tetragonal rutile SnO$_2$, calcium replacing tin, charge +1, spin 3/2, about Cs symmetry, nucleus: Ca with 6 O at 2.16 to 2.36 Å, part of the defect, 2.29 Å from the atom with the most spin; DFT-HSE06 (remark: the ground state is unsure); ⁴³Ca quadrupolar coupling constant C$_Q$ -4.65 MHz; η$_{EFG}$ 0.76; Voronoi spin population of the atom -0.010 electrons; s-orbital spin population in the atom's PAW sphere -0.004 electrons; integrated p spin density inside the atomic PAW sphere -0.002 electrons; d-orbital spin population in the atom's PAW sphere -0.008 electrons
alpha-Al2O3 in R-3c, Ca on Al's site next to Zn on Al's site, charge -1, spin 1/2, about C1 symmetry, nucleus: Ca with 6 O at 2.08 to 2.34 Å, part of the defect, 4.11 Å from the atom with the most spin; PBEsol on HSE06 geometries; ⁴³Ca quadrupolar coupling constant C$_Q$ -4.61 MHz; Voronoi spin population of the atom 0.015 electrons
monoclinic HfO$_2$ in P2$_1$/c, complex formed by calcium replacing hafnium and tungsten replacing hafnium, charge -1, spin 1/2, about C1 symmetry, nucleus: Ca with 7 O at 2.20 to 2.41 Å, part of the defect, 3.28 Å from the atom with the most spin; DFT-HSE06; ⁴³Ca quadrupolar coupling constant C$_Q$ -1.87 MHz; η$_{EFG}$ 0.78; Voronoi spin population of the atom 0.001 electrons; s-orbital spin population in the atom's PAW sphere 0.001 electrons
wurtzite GaN in P6$_3$mc, complex formed by calcium replacing gallium and magnesium replacing gallium, charge 0, spin 1, about C1 symmetry, nucleus: Ca with 4 N at 2.19 to 2.27 Å, part of the defect, 2.23 Å from the atom with the most spin; r2SCAN on HSE06 geometries; ⁴³Ca quadrupolar coupling constant C$_Q$ -2.40 MHz; Voronoi spin population of the atom 0.077 electrons
β-Ga$_2$O$_3$, complex formed by aluminum replacing gallium and calcium replacing gallium, charge +1, spin 1, on the Ga site with 6 O at a mean 2.00 Å and the Ga site with 6 O at a mean 2.00 Å, about C1 symmetry, nucleus: Ca with 6 O at 2.12 to 2.31 Å, part of the defect, 2.31 Å from the atom with the most spin; DFT-HSE06 (remark: the sign means little, as η is near 1); ⁴³Ca quadrupolar coupling constant C$_Q$ 4.46 MHz; η$_{EFG}$ 0.91
wurtzite AlN in P63mc, Ca on Al's site next to Si on Al's site, charge +1, spin 1/2, about C1 symmetry, nucleus: Ca with 5 N at 2.17 to 2.88 Å, part of the defect, 2.22 Å from the atom with the most spin; DD-PBE0 on HSE06 geometries; ⁴³Ca quadrupolar coupling constant C$_Q$ -3.16 MHz; Voronoi spin population of the atom 0.048 electrons
m-ZrO$_2$, complex formed by calcium replacing zirconium and chlorine replacing oxygen, charge -2, spin 1/2, on the O site with 3 Zr at a mean 2.09 Å, about C1 symmetry, nucleus: Ca with 6 O at 2.21 to 2.45 Å and 1 Cl at 2.66 Å, part of the defect, 3.63 Å from the atom with the most spin; r2SCAN on HSE06 geometries; ⁴³Ca quadrupolar coupling constant C$_Q$ -2.72 MHz; Voronoi spin population of the atom 0.001 electrons